Relaxed structures from a DFT study of the gas-phase protolysis Mo(CH2CHCH2)4 + HI → Mo(CH2CHCH2)3I + CH3CHCH2

They can include metastable forms and fragments. Learned potentials proposed many of the starting structures.

A free molecule (9 C, 15 H, 1 I and 1 Mo atoms, singlet), relaxed in ωB97X-D3(BJ):
26
pbc="F F F"
Mo -0.404 0.181 -0.009
C -0.87 -1.962 -0.5
H -1.836 -1.802 -1.001
H -0.175 -2.607 -1.041
C -0.825 -1.87 0.903
H -0.003 -2.346 1.441
C -1.665 -0.921 1.518
H -2.689 -0.8 1.156
H -1.528 -0.683 2.576
C 0.025 -0.052 -2.238
H 1.049 -0.412 -2.36
H -0.716 -0.587 -2.841
C -0.229 1.31 -1.953
H -1.21 1.727 -2.2
C 0.595 2.013 -1.066
H 0.26 2.996 -0.73
H 1.674 1.858 -1.069
C 1.776 -0.413 0.123
H 1.996 -1.468 -0.071
H 2.419 0.278 -0.424
C 1.315 -0.099 1.427
H 1.154 -0.899 2.152
C 0.772 1.161 1.718
H 1.193 2.078 1.31
H 0.232 1.278 2.661
I -2.31 2.041 0.518

The products' complex (12 C, 21 H, 1 I and 1 Mo atoms, singlet), relaxed in ωB97X-D3(BJ):
35
pbc="F F F"
Mo 0.618 0.421 0.499
C 1.685 1.462 2.265
H 1.259 1.284 3.255
H 1.771 2.509 1.978
C 2.514 0.472 1.72
H 2.678 -0.433 2.306
C 2.869 0.499 0.347
H 3.211 1.422 -0.124
H 3.352 -0.402 -0.047
C -2.403 -0.835 -2.494
H -2.067 -1.858 -2.705
H -2.169 -0.071 -3.242
C -3.086 -0.539 -1.385
H -3.404 0.498 -1.219
C -3.481 -1.52 -0.32
H -4.578 -1.629 -0.284
H -3.043 -2.515 -0.497
C -0.082 -1.203 1.905
H -1.134 -1.343 1.643
H 0.106 -1.086 2.976
C 0.907 -1.77 1.076
H 1.888 -2.054 1.462
C 0.716 -1.674 -0.312
H 1.491 -2.001 -1.008
H -0.31 -1.716 -0.706
C 0.899 2.592 -0.322
H 1.966 2.781 -0.447
H 0.339 3.373 0.196
C 0.211 1.787 -1.239
H -0.875 1.892 -1.331
C 0.828 0.629 -1.766
H 1.89 0.636 -2.021
H 0.214 -0.033 -2.382
I -1.612 1.582 1.55
H -3.169 -1.157 0.672

An intermediate (12 C, 21 H, 1 I and 1 Mo atoms, singlet), relaxed in ωB97X-D3(BJ):
35
pbc="F F F"
Mo -0.121 -0.013 -0.132
C -0.722 -0.52 -2.254
H -0.401 0.243 -2.962
H -0.495 -1.54 -2.578
C -1.906 -0.355 -1.495
H -2.507 -1.225 -1.23
C -2.202 0.843 -0.835
H -1.967 1.814 -1.271
H -3.056 0.83 -0.154
C 1.077 0.47 2.102
H 2.098 0.817 2.302
H 0.684 -0.057 2.979
C 0.201 1.54 1.562
H 0.684 2.453 1.212
C -1.169 1.498 1.574
H -1.728 0.784 2.177
H -1.723 2.359 1.198
C 1.947 -0.12 -1.246
H 2.749 -0.648 -0.714
H 1.72 -0.462 -2.255
C 1.671 1.194 -0.841
H 2.256 1.577 0
C 0.511 1.882 -1.271
H 0.196 1.83 -2.313
H 0.298 2.851 -0.808
C 0.652 -2.198 -0.088
H 0.977 -2.682 -1.012
H 1.442 -2.153 0.679
C -0.714 -2.211 0.224
H -1.403 -2.643 -0.505
C -1.225 -1.427 1.281
H -0.688 -1.399 2.232
H -2.314 -1.354 1.372
I 3.853 -1.611 1.709
H 1.326 -0.366 1.364
